formula; space group; case; method; remark; result
Mn3Al; Pmmm, No. 47; -; r²SCAN + SOC; -; "magnetic anisotropy constant K 0.044 MJ/m³; anisotropy energy E_ani 0.0051 meV per magnetic atom"
Ca2Fe2O5 (dicalcium ferrite); Pbam, No. 55; -; r²SCAN + SOC; -; "m_orb(Fe) for M ∥ c 0.017 μ_B; m_L(Fe) with spins along the a direction 0.018 μ_B"
monoclinic aluminum niobate; C2/m, No. 12; vanadium substitutional on Nb, growth conditions most conducive to defect formation; r²SCAN with HSE06 band edges; -; formation energy with the Fermi level at midgap 0.30 eV
AlTaO4; C2/m; interstitial O, in the growth that favours it most; r²SCAN with HSE06 band edges; further charges may be stable; formation energy at the VBM for charge state +1 0.88 eV